Calculated properties

Calculations on the reaction N2* → 2 N* on Mo(321) precovered with 12.6 NH per nm² (1.11 nm² cell) with r2SCAN+rVV10//rev-vdW-DF2 (remark: the same calculation in rev-vdW-DF2 missed its lab check on clean surfaces' barriers; the barrier may be too high, as the path starts above the reactants' lowest state; the layer rearranges into a higher form than its reference, and a lower one may exist; any barrier to entering the layer is left out) yield an apparent activation energy relative to the gas-phase reactant of 0.16 eV.
Calculations on Ru(CH2CHCHCH2)(CO)3(a) → Ru(CH2CHCHCH2)(CO)2(a) + CO(a) on oxygen-precovered ruthenium (0001) at 10.1 O nm⁻² (1.59 nm² cell) with r2SCAN+rVV10//rev-vdW-DF2 (remark: the same calculation in rev-vdW-DF2 missed its lab check on clean surfaces' barriers; the barrier may be too high, as the path starts above the reactants' lowest state; the saddle has no imaginary mode on a rigid slab) yield an apparent activation energy relative to the gas-phase reactant of -1.73 eV.
With optB88-vdW//rev-vdW-DF2, we obtain for the reaction IrCp(CO)2* → IrCp(CO)* + CO* on Ir(111) precovered with 1.9 (Cp) per nm² (1.61 nm² cell) (remark: the same calculation in rev-vdW-DF2 missed its lab check on clean surfaces' barriers; the layer has a lower arrangement that the search missed) an apparent activation energy relative to the gas-phase reactant of -2.99 eV and a change in transition-state energy from the clean surface, with both energies relative to the gas of 0.19 eV.